Computed values

| Formula | Case | Functional | Remark | Result |
|---|---|---|---|---|
| formation of the [TaOF3(OH)(H2O)]⁻ anion by H⁺ release from aqueous [TaF3(OH)2(H2O)] | - | ωB97M-V/SMD//B3LYP-D4 with 12 explicit outer waters plus a DLPNO-CCSD(T) correction found without them | the same calculation in ωB97M-V/SMD missed its lab check; the method's mean absolute error on like measurements is 1.9 log units | pK_a at 25 °C -3.0 |
| a-InGaZnO4 (low density, 4.75 g/cc) | O atom (bonded to 1 In and 2 Ga; 3.79 Å from the defect) at interstitial H (charge -1; as H on metal; nearest metals Zn at 1.7 Å, In at 2.2 Å, In at 2.2 Å, Ga at 2.9 Å and In at 3.3 Å) | DFT-r2SCAN | such values missed their lab check; a learned potential made the glass; usually not the lowest form at this charge; includes a lasting rearrangement of the glass | ¹⁷O C_Q 5.96 MHz; ηQ 0.30 |
| gas-phase dissociative electron attachment e⁻ + HfCp(NH2)3 → Hf(NH2)3 + Cp⁻ | - | PBE0-D3(BJ)//ωB97X-D3(BJ) | not checked against measurements | thermochemical onset at 0 K 2.47 eV |
| zinc-blende indium(III) phosphide | Sc_In, uncharged | HSE06 (partly with r²SCAN force constants) + T-matrix and Boltzmann transport | the same calculation in r2SCAN missed its lab check | number density of defects degrading the 300 K lattice thermal conductivity by 10% 4.9e+18 cm⁻³; number density of defects degrading the 300 K lattice thermal conductivity by 50% 6.4e+19 cm⁻³ |